DFT results

Crystal & Symmetry & Case & Functional & Result \\
\hline
ordered Pd$_{2}$Sb$_{0.5}$As$_{0.5}$ & Cmc2$_{1}$, #36 & recoil-free γ-ray resonance absorption by antimony-121 & DFT-r2SCAN & Sb isomer shift δ (vs. InSb) 1.37 mm/s; quadrupole coupling eQV_zz at the Sb site -6.44 mm/s; main component V$_{zz}$ of the EFG tensor at Sb 14.7 ×10²¹ V/m²; EFG asymmetry parameter η at the Sb site 0.15 \\
ScY$_{3}$Si$_{2}$C & Immm, #71 & - & DFT-r2SCAN & ε$_{1}$ at 633 nm 8.0; ε$_{2}$ at 633 nm 20 \\
SnLaLiTe$_{3}$ & P2$_{1}$/m, #11 & - & r2SCAN+rVV10 & per-atom electron population of the occupied Te(5s) states 1.7; VBM-referenced center of mass of the occupied Te 5s partial DOS -10.93 eV; per-atom electron population of the occupied Te(5p) states 4.6; VBM-referenced center of mass of the occupied Te 5p partial DOS -2.38 eV \\
Pa$_{3}$N$_{4}$Se & P4/mmm, #123 & - & DFT-HSE06 & computed bandgap E$_{g}$ for a single spin orientation 2.47 eV \\
GdSiO$_{4}$H & P2$_{1}$/c, #14 & - & DFT-r2SCAN & per-atom electron population of the occupied Gd(5d) states 1.1; VBM-referenced center of mass of the occupied Gd 5d partial DOS -2.87 eV; per-atom electron population of the occupied Gd(4f) states 7.1; VBM-referenced center of mass of the occupied Gd 4f partial DOS -2.19 eV; per-atom electron population of the occupied H(1s) states 0.3; VBM-referenced center of mass of the occupied H 1s partial DOS -7.17 eV \\
zinc germanium arsenide & R3m, #160 & - & DFT-r2SCAN & free-carrier plasma energy without interband screening 1.68 eV; lowest unscreened intraband plasma energy over electric-field directions 1.36 eV; lowest plasmon frequency 16.46 eV; solar absorptance at zero transmittance 66 %; visible light transmittance of a 10 nm film 49 %; width of the energy range where the principal components of Re ε differ in sign 0.00 eV \\
CsNpSe2 & P63/mmc & - & r2SCAN+rVV10 shifted to the HSE06 gap & refractive index for 589 nm light polarised normal to the c axis 2.95; n (E ∥ c, λ = 589 nm) 2.38 \\
SrRh6SiBi3 & P-6m2 & - & DFT-r2SCAN & Fermi-level density of states 0.34 per eV per atom \\